Task: estimate the r²SCAN result for vanadium on the Ti site in TiMg2O4 (Pbam) (1 out of 4).
Answer: substitution energy E_sub 2.23 eV

Task: estimate the r²SCAN result for N on the O site in PdCa4O6 (R-3c) (1 out of 24).
Answer: net spin magnetic moment per cell 1 Bohr magnetons and maximum site-projected spin moment 0.667 Bohr magnetons

Task: estimate the HSE result for the neutral C self-interstitial in CoLaC (P42/mmc) (simulation box of 24 atoms).
Answer: DOS within ~0.4 eV of EF 0.340 states/eV per atom

Task: estimate the PET-OMat-S (machine-learned potential) result for FeMgRbCsH6 (P3m1).
Answer: atomic volume 16.3 Å^3/atom

Q: What does GAM give for In3Ni (100) (P42/mnm) (film thickness 13.5 Å)?
A: The calculated electronic band gap is 0.00 eV.

Q: What does DFT-LDA give for V11Ti2 (R-3m)?
A: The DOS within ~0.4 eV of EF is 1.318 states/eV per atom.

Task: estimate the DFT-LDA result for a neutral Zn-on-Br antisite in a sheet of ZnBr2 (36-atom cell).
Answer: calculated largest energy gap near the Fermi level 1.821 eV and calculated gap between the highest occupied and lowest unoccupied levels 0.339 eV

Task: estimate the r²SCAN+rVV10 result for Sn on the Nb site in Nb3S4 (P63/m) (1 out of 12).
Answer: substitution energy E_sub 3.73 eV

Q: What does r²SCAN+D3(BJ) give for As on the Se site (next to 1 Bi and 5 Sb) in Bi2Sb4Se3Te6 (P1) (1 out of 6)?
A: The cell parameter a is 4.203 Å, the b lattice parameter is 10.44 Å, the lattice constant c is 11.17 Å, the average distance from the impurity site to the 6 nearest atoms is 2.948 Å and the relative variation of the volume per atom is -1.470 %.

Task: estimate the GGA-PBEsol result for the (10-11) surface of Ta7Fe6 (R-3m) (12.5 Å film).
Answer: DOS within ~0.2 eV of EF 1.273 states/eV per atom, spin polarization near EF -13.54 % and maximum site-projected spin moment 2.171 Bohr magnetons

Task: estimate the GGA-PBEsol result for TlLi2AsS4 (100) (I-42m) (film thickness 16.5 Å).
Answer: surface formation energy 0.29 J m⁻²

Task: estimate the HSE result for the (10-10) surface of Pd6Ge2Sb (P-62m) (6.2 Å film) (remark: doubtful).
Answer: work function 4.43 eV